Computed values

Compound; Space group; System; Theory; Remark; Result
Ga3Al3P2As4; Pm; point defect Si_As (site 4 of 4), 1 out of 8; r2SCAN; doubtful: the k-mesh, or the interpolation on it, may be too coarse; "lattice constant a 5.669 Å; lattice constant b 3.903 Å; mean distance from the doped site to its 4 nearest neighbours 2.419 Å"
Sn2Si5C; Pm; -; PET-OMat-S (machine-learned potential); -; volume 20.9 Å³/atom
CoPTe (001) surface; P213; 8.6 Å thick film; PBEsol; -; surface energy 1.01 J/m2
SrCo2N2 (strontium cobalt nitride); I4/mcm; point defect V_Sr[0], 30-atom supercell, referenced to the pure elements; SevenNet-l3i5 (machine-learned potential); -; defect formation energy 2.75 eV
Y2GeCl2; P-3m1; -; rVV10; -; "shear modulus (Hill average) 19.18 GPa; Young's modulus (Hill average) 48.27 GPa; elastic constant C11 81.21 GPa; elastic constant C12 26.45 GPa; elastic constant C13 19.37 GPa; elastic constant C33 35.08 GPa"
Sc-Ru-Au compound Sc3Ru2Au; P4/mmm; -; HSE06; -; density of states within about 0.2 eV of the Fermi level 0.376 states/eV per atom
Hf-In compound Hf5In3; P63/mcm; point defect W_Hf (8-fold site), 1 out of 20; BLYP; -; density of states within about 0.4 eV of the Fermi level 0.830 states/eV per atom
C14 Laves phase LuRe2 (10-10) surface; -; 9.2 Å thick film; HSE06; doubtful: it includes the strain energy of another functional's geometry; surface energy 2.40 J/m2
Hf-Cu-Ga compound Hf4CuGa; P4/mcc; (101) surface, 4.0 Å thick film; BEEF-vdW; doubtful: it includes the strain energy of another functional's geometry; surface energy 1.84 J/m2
Cs2LiBiCl6 (cesium lithium bismuth chloride); Fm-3m; point defect Zr_Bi, 1 out of 4; LDA; -; "net spin moment of the cell 0.913 μB; largest spin moment on one atom 0.697 μB"
LuAlO3; Imma; neutral O vacancy (3-fold site), 40-atom cell, from the pure elements; optB88-vdW; doubtful: it includes the strain energy of another functional's geometry; defect formation energy 7.13 eV
Hf2TiGe2 (hafnium titanium germanide); P4/mbm; (100) surface, 10.3 Å thick film; LDA; -; density of states within about 0.2 eV of the Fermi level 1.113 states/eV per atom
GdPd4In; F-43m; -; r2SCAN; -; "density of states within about 0.4 eV of the Fermi level 0.480 states/eV per atom; spin polarisation near the Fermi level 6.29 %; largest spin moment on one atom 6.817 μB"
Ga5AlSb6 (gallium aluminum antimonide); Pmm2; -; B1WC; -; "theoretical widest gap near the Fermi level 1.024 eV; theoretical gap between filled and empty levels 1.024 eV"
NaFeF3; Pnma; (100) surface, 11.3 Å film; HSE06; -; electron affinity 2.10 eV
CsLiBr2 (cesium lithium bromide); Immm; -; PBEsol; -; "density 3.767 g/cm³; mean distance to the nearest neighbour 2.789 Å; lattice constant a 4.338 Å; lattice constant b 7.566 Å; lattice constant c 16.10 Å; mean distance from Cs to its 16 nearest neighbours 4.022 Å"
Hf3SnS8 (hafnium tin sulfide); P2/m; 2D sheet, 2 layers thick; r²SCAN+D3(BJ); -; "mean distance to the nearest neighbour 2.534 Å; height between the outermost atoms 8.980 Å; mean spacing of the layers 5.930 Å"
SnGeSi4; P-3m1; -; PBEsol; -; density of states within about 0.4 eV of the Fermi level 0.147 states/eV per atom
SrMgZn2Si2; P-3m1; (11-20) surface, 4.2 Å film; PBEsol; -; work function 3.81 eV
Pt5Se6Te4; P-1; point defect Pt_Te[0] (site 1 of 2), 30 atoms per supercell; r²SCAN+rVV10; -; density of states within about 0.4 eV of the Fermi level 0.246 states/eV per atom
InAl3P2As2; P3m1; point defect V_As[0] (next to 4 Al), 32 atoms per supercell; PBEsol; doubtful: the moment doesn't fit the electron count, so bands are partly filled on this k-mesh; "net spin moment of the cell 0.778 μB; largest spin moment on one atom 0.065 μB"
TiV3C2AsP; Cm; -; SOGGA11; doubtful: the average over energy may be far from the value at the Fermi level itself, and can even change the other way; density of states within about 0.4 eV of the Fermi level 0.434 states/eV per atom
Mo-Co-Al compound MoCo2Al; Fm-3m; -; PBEsol; -; "elastic constant C12 195.0 GPa; elastic constant C44 131.7 GPa; largest spin moment on one atom 1.116 μB; Poisson's ratio (Hill average) 0.342; longitudinal speed of sound in a polycrystal 6.278 km/s; transverse speed of sound in a polycrystal 3.075 km/s"
Sr2Pt3AuSi4 (strontium platinum gold silicide); P-4m2; -; r²SCAN+rVV10; -; density of states within about 0.4 eV of the Fermi level 0.399 states/eV per atom